DFT results

At the r²SCAN level, interstitial N at the I2 stacking fault on (0001) in Re (P63/mmc) (remark: not checked against measurements) shows a ΔE_seg, most favourable site in the fault, negative values favouring segregation of -0.120 eV. According to RPBE + transition-state theory with a kT/h prefactor, a Si dangling bond (backed by two Si and one O) near the interface of HfSiO4 on Si(001) (0.6 Å into the Si from interface 2, the lower (001) face of Si against HfSiO4, total charge 0, reaction: Si• + H2S → Si-SH + H) (remark: one path at one site in one model; the bonds that change differ from those named; the released atom ends up bonded, not free; not checked against measurements) has a log10 of the backward rate constant in s⁻¹, including ZPE correction, at 125 °C of 5.5 and a log10 of the backward rate constant in s⁻¹, including ZPE correction, at 400 °C of 8.8. According to GGA-PBEsol, the band of the O-H stretch of hydrogen-bonded OH bonded to two Al (one mode per cell) at the reacting site before the step Ru(dmbd)(CO)3 → Ru(dmbd)(CO)2* + CO (dmbd = 2,3-dimethylbutadiene) on hydroxyl-covered (0001) face of alpha-Al₂O₃ with 15.3 bridged OH groups/nm² (1.4 nm² cell) (remark: not checked against measurements) has an IR band intensity per simulation cell (electric field along the surface normal) of 0.2 km/mol. According to RPBE//r2SCAN+rVV10, the reaction Sn* + 4 F* + 3 Al(CH3)3(g) → Sn vacancy + SnF(CH3)3(g) + 3 AlF(CH3)2(g) at a top Sn atom (originally bonded to 5 O and 1 F) on fluorinated rutile SnO₂(110) surface with F coverage of 9.3 nm⁻² (1.29 nm² cell) (remark: r2SCAN+rVV10 missed its lab check on which materials etch; sensitive to the slab's thickness) has an overall energy of reaction per atom etched of -1.49 eV. According to optB86b-vdW on r2SCAN geometries, Cd diffusing by the vacancy mechanism in scandium trialuminide (Al₃Sc) (Pm3̄m, No. 221) (on Al's site, paired with a vacancy of Al, rich limits set by the pure elements or spontaneous vacancies, ignoring other compounds) (remark: the same calculation in r2SCAN missed its lab check; diffusion in real samples may be far faster) has an E_a for diffusion, equilibrium c_v, Al-rich of 2.38 eV and an E_a for diffusion, equilibrium c_v, Sc-rich of 1.74 eV. According to r2SCAN on HSE06 geometries, the N–Ti complex (NO–TiMg) in magnesium oxide (MgO) (charge +2, spin 1/2, about C2v symmetry, nucleus: Mg with 5 O at 2.03 to 2.17 Å and 1 N at 2.18 Å, 2.18 Å from the atom with the most spin, mean of 4 alike) has a ²⁵Mg nuclear quadrupole coupling constant of 2.25 MHz and a spin density integrated over the atom's Voronoi cell of 0.010 electrons. At the GGA-PBEsol level, Si diffusion along the Σ19 (116)[1-10] symmetric tilt grain boundary in bcc W (remark: the same calculation in r2SCAN missed its lab check) shows a migration barrier of the Si_W–V_W complex in the [11̄0] direction of 1.49 eV, a migration barrier of the Si_W–V_W complex in the [331̄] direction of 3.65 eV and a Si interstitial/interstitialcy migration energy, [11̄0] direction of 1.23 eV. According to RPBE on rescaled r2SCAN geometries, a free-standing (010) nanofilm (thickness 2.25 nm) of titanium disilicide (TiSi₂) (Cmcm, No. 63) (16 atomic layers, both faces Si-terminated and cut 1.99 Å above the next Ti layer) (remark: not checked against measurements) has a formation energy per atom relative to the bulk compound at 0 K (chemical potential of excess atoms taken from silicon in the diamond structure) of 0.125 eV/atom and an excess energy normalized by nominal surface area (T = 0 K, extra atoms referred to diamond-phase Si) of 1.56 J/m². According to r2SCAN on HSE06 geometries, Cu on Zn's site next to S on O's site in wurtzite ZnO (P63mc) (charge +1, spin 1, about Cs symmetry, nucleus: Zn with 3 O at 1.94 to 1.95 Å and 1 S at 2.29 Å, 3.72 Å from the atom with the most spin, mean of 2 alike) (remark: another electronic state than HSE06's) has a ⁶⁷Zn quadrupolar coupling constant C_Q of 16.5 MHz and a spin density integrated over the atom's Voronoi cell of 0.011 electrons. According to r²SCAN, S on Ge's site next to interstitial H in diamond-cubic Ge (Fd-3m) (at the measured lattice, charge +1, C3v symmetry, atom: the defect's S, with 1 H and 3 Ge as neighbours) (remark: the cell may be too small) has a highest single-atom vibrational wavenumber with all other atoms frozen of 272 1/cm, a ν̃_E (intermediate-stiffness axis, all other atoms fixed) of 272 1/cm and a lowest vibrational wavenumber from the single-atom partial Hessian (all other atoms frozen) of 160 1/cm. At the GGA-PBEsol level, the band of the symmetric N-H stretch of NH2 bonded to Hf (one mode per cell) at the reacting site after the step O-HfBr3* + NH3 → O-HfBr2(NH2)* + HBr (earlier: HfBr4 binds at O-H and loses Br as HBr) on OH-terminated α-cristobalite SiO₂(101) with 4.9 single Si-OH groups per nm² (1.6 nm² cell) (remark: such values missed their lab check in r2SCAN+rVV10; another conformer than in r2SCAN+rVV10; the product may have lower forms) shows a band position (harmonic approximation) of 3389 1/cm. At the HSE level, the Al–Ca complex (AlGa–CaGa) in gallium nitride (GaN) (charge +1, spin 1, about C1 symmetry, nucleus: Ga with 4 N at 1.92 to 1.96 Å, 1.96 Å from the atom with the most spin, mean of 2 alike) shows a nuclear quadrupole coupling constant (NQCC) of gallium-69 of 22.0 MHz, a η of 0.29, a spin density integrated over the atom's Voronoi cell of -0.008 electrons, a s-orbital spin population in the atom's PAW sphere of -0.006 electrons, a p-projected spin magnetization within the atom's PAW sphere of -0.011 electrons and an atomic d spin population ρ_d (PAW sphere) of 0.009 electrons.